Simulation summary

The (V_O–Al_Si) defect complex in low quartz (SiO₂) (charge 0, spin 1/2, about C1 symmetry, nucleus: O with 2 Si at 1.60 to 1.62 Å, 1.6 Å from the atom with the most spin, the higher in isotropic coupling's size of 2 such) was studied in DD-PBE0 on HSE06 geometries (remark: this charge is never the stable one), where its isotropic part of the ¹⁷O hyperfine tensor equals -75.3 MHz, its ¹⁷O dipolar hyperfine coupling T (A∥ = a_iso + 2T) equals -8.38 MHz, its ¹⁷O CQ equals -5.62 MHz and its spin density integrated over the atom's Voronoi cell equals 0.056 electrons. Cu on Hf's site in monoclinic HfO2 [P21/c] (charge -1, spin 1, about C1 symmetry, nucleus: O with 3 Hf at 2.13 to 2.22 Å and 1 Cu at 2.15 Å, 2.15 Å from the atom with the most spin) was studied in HSE06 (remark: the ground state is unsure), where its isotropic part of the ¹⁷O hyperfine tensor equals -17.6 MHz, its ¹⁷O dipolar hyperfine coupling T (A∥ = a_iso + 2T) equals -8.83 MHz, its ¹⁷O CQ equals -1.95 MHz, its electric field gradient asymmetry parameter equals 0.25, its spin density integrated over the atom's Voronoi cell equals 0.103 electrons and its site-projected net spin of s character (PAW sphere) equals 0.005 electrons. Within PBEsol on HSE06 geometries, Si on Hf's site in HfZrO4 [Pc] (polar orthorhombic phase, Hf and Zr in alternate (001) planes, charge +1, spin 1/2, about C1 symmetry, nucleus: O with 2 Hf at 2.08 to 2.16 Å, 1 Zr at 2.21 Å and 1 O at 2.31 Å, 2.31 Å from the atom with the most spin) is found to have an isotropic part of the ¹⁷O hyperfine tensor of -33.4 MHz, a ¹⁷O dipolar hyperfine coupling T (A∥ = a_iso + 2T) of -48.2 MHz, a ¹⁷O CQ of -3.71 MHz and a spin density integrated over the atom's Voronoi cell of 0.308 electrons. The (V_O–B_Si) defect complex in sinoite (Si₂N₂O) (charge 0, spin 1/2, about C1 symmetry, nucleus: O with 2 Si at 1.62 Å, 4.21 Å from the atom with the most spin) was studied in r2SCAN on HSE06 geometries (remark: in a test radical the isotropic part was over 25% off the all-electron value), where its isotropic part of the ¹⁷O hyperfine tensor equals -3.80 MHz and its ¹⁷O dipolar hyperfine coupling T (A∥ = a_iso + 2T) equals -0.80 MHz. Within HSE06, a Nᵢ center in α-Al₂O₃ (charge +2, spin 1/2, about C1 symmetry, nucleus: O with 1 N at 1.33 Å and 3 Al at 1.90 to 2.13 Å, 1.33 Å from the atom with the most spin) (remark: a lower, rearranged state exists) is found to have an isotropic part of the ¹⁷O hyperfine tensor of -9.79 MHz, a ¹⁷O dipolar hyperfine coupling T (A∥ = a_iso + 2T) of -20.8 MHz, a ¹⁷O CQ of -11.3 MHz, an electric field gradient asymmetry parameter of 0.45, a spin density integrated over the atom's Voronoi cell of 0.100 electrons and a site-projected net spin of s character (PAW sphere) of 0.001 electrons. Within DD-PBE0 on HSE06 geometries, Al on Zr's site in monoclinic ZrO2 [P21/c] (charge +1, spin 1, about C1 symmetry, nucleus: O with 3 Zr at 2.05 to 2.17 Å, 4.71 Å from the atom with the most spin) (remark: a lower, rearranged state exists) is found to have an isotropic part of the ¹⁷O hyperfine tensor of -4.71 MHz, a ¹⁷O dipolar hyperfine coupling T (A∥ = a_iso + 2T) of -6.01 MHz, a ¹⁷O CQ of -0.71 MHz and a spin density integrated over the atom's Voronoi cell of 0.070 electrons. Within DD-PBE0 on HSE06 geometries, F on O's site next to interstitial F in InGaZnO4 [P2/m] (Ga and Zn ordered in rows, charge +1, spin 1/2, on the O site with 2 Ga and 2 Zn at a mean 1.99 Å, about C1 symmetry, nucleus: O with 1 Ga at 1.81 Å and 2 Zn at 2.11 to 2.13 Å, with the most spin) is found to have an isotropic part of the ¹⁷O hyperfine tensor of -48.7 MHz, a ¹⁷O dipolar hyperfine coupling T (A∥ = a_iso + 2T) of -79.4 MHz, a ¹⁷O CQ of -7.03 MHz and a spin density integrated over the atom's Voronoi cell of 0.488 electrons. Within r2SCAN on HSE06 geometries, the (Hᵢ–V_Zn) defect complex in O1 Zn1 (charge +1, spin 1, about Cs symmetry, nucleus: O with 3 Zn at 1.93 Å and 1 H at 2.20 Å, 3.34 Å from the atom with the most spin) (remark: in a test radical the isotropic part was over 25% off the all-electron value) is found to have an isotropic part of the ¹⁷O hyperfine tensor of -7.64 MHz and a ¹⁷O dipolar hyperfine coupling T (A∥ = a_iso + 2T) of -5.56 MHz.